Calculated properties

ordered Hf0.5Zr0.5Cl4 (P2), +2% biaxial strain in the (100) plane, other dimensions held by PBE+D3(BJ) → average nearest-neighbour interatomic distance 2.390 Å, shortest Cl–X distance (X in the first shell) 2.321 Å, longest Cl bond length in the first coordination shell 2.681 Å
MoSe4Ti, 2D form, on the lattice of WMoSe4 by PBEsol → average nearest-neighbour interatomic distance 2.509 Å, separation of the outermost nuclei along the surface normal 3.368 Å, average nearest-neighbor distance at the 6-coordinate Ti site 2.526 Å
ordered Sn0.5Ge0.5S0.5Te0.5 (R3m), +1.12% shear strain between [1-100] and [0001] by r²SCAN+rVV10 → average nearest-neighbour interatomic distance 2.765 Å, shortest Sn–X distance (X in the first shell) 2.719 Å, longest Sn bond length in the first coordination shell 2.723 Å
ordered Ge1.5Si1.5N4 (C2), +3% biaxial strain in the (001) plane, other dimensions held by PBEsol → average nearest-neighbour interatomic distance 1.792 Å, shortest Si–X distance (X in the first shell) 1.750 Å, longest Si bond length in the first coordination shell 1.803 Å
CoMoS2Se2, 2D form, +3% uniaxial strain in its plane, at right angles to a shortest lattice vector, other dimensions held by PBE → average nearest-neighbour interatomic distance 2.356 Å, separation of the outermost nuclei along the surface normal 3.155 Å, shortest Co–X distance (X in the first shell) 2.271 Å, longest Co bond length in the first coordination shell 2.474 Å
Al2O8TaV (P2), on the lattice of Al2TaNbO8 by r2SCAN → average nearest-neighbour interatomic distance 1.864 Å, average nearest-neighbor distance at the 6-coordinate V site 1.928 Å
MoSe4Sn, 2D form, on the lattice of SnMoS4 by PBE → average nearest-neighbour interatomic distance 2.573 Å, separation of the outermost nuclei along the surface normal 3.420 Å, average nearest-neighbor distance at the 3-coordinate Se site 2.646 Å
Mg3ZnO4 (C2/m), +1.5% biaxial strain in the (001) plane, other dimensions held by PBE → average nearest-neighbour interatomic distance 2.132 Å, shortest Mg–X distance (X in the first shell) 2.122 Å, longest Mg bond length in the first coordination shell 2.162 Å
SiTi (Cmmm), +1.12% shear strain between [010] and [001] by PBEsol → average nearest-neighbour interatomic distance 2.616 Å, shortest Ti–X distance (X in the first shell) 2.616 Å, longest Ti bond length in the first coordination shell 2.817 Å
CoH3Zr (Cmcm), no spin by PBEsol → average nearest-neighbour interatomic distance 1.727 Å
NaNbO3 (Amm2), -3% uniaxial strain along [010], other dimensions held by PBEsol → average nearest-neighbour interatomic distance 2.012 Å, shortest Nb–X distance (X in the first shell) 1.869 Å, longest Nb bond length in the first coordination shell 2.059 Å
Ca6N2PSb (P4/mmm), on the lattice of Ca6N2PAs by PBEsol → average nearest-neighbour interatomic distance 2.529 Å, average nearest-neighbor distance at the 12-coordinate Sb site 3.351 Å
Sb4Sc2Te9, 2D form by PBEsol → average nearest-neighbour interatomic distance 2.927 Å, separation of the outermost nuclei along the surface normal 7.402 Å, a-axis lattice constant 4.168 Å, b 21.99 Å, average nearest-neighbor distance at the 6-coordinate Sc site 2.925 Å
ordered CrSe0.5Te0.5 (Pmn21), +2.4% uniaxial strain along [100], other dimensions held by PBEsol → average nearest-neighbour interatomic distance 2.650 Å, shortest Se–X distance (X in the first shell) 2.609 Å, longest Se bond length in the first coordination shell 2.627 Å
GeSiO4 (P21) by PBE (remark: doubtful) → average nearest-neighbour interatomic distance 1.658 Å
Co4CuTa2Ti3 (P4mm), on the lattice of Ti3Ta2Ru4Cu by PBEsol → average nearest-neighbour interatomic distance 2.643 Å, mean first-shell distance ⟨R⟩ for the Co site 2.769 Å